First-principles data

Q: What does r2SCAN meta-GGA give for C12H15ClO3S (space group C2)?
A: The r2SCAN-calculated gap in the absence of spin-orbit effects is 3.69 eV.

Task: estimate the r2SCAN meta-GGA result for La2NiCu5 (space group Cmcm).
Answer: real part of the dielectric function at 633 nm -6.9 and imaginary permittivity ε″ at 633 nm 18

Q: What does r2SCAN meta-GGA give for Ba2RhIr (space group Amm2)?
A: The distance between the nearest rhodium and iridium atoms is 2.43 angstrom, the distance between the nearest barium and rhodium atoms is 3.13 angstrom and the distance between the nearest barium and iridium atoms is 3.16 angstrom.

Q: What does r2SCAN meta-GGA give for orthorhombic Sr2Si (space group Pnma)?
A: The elastic stiffness C44 is 15.6 GPa, the elastic stiffness C55 is 17.7 GPa and the elastic stiffness C66 is 27.4 GPa.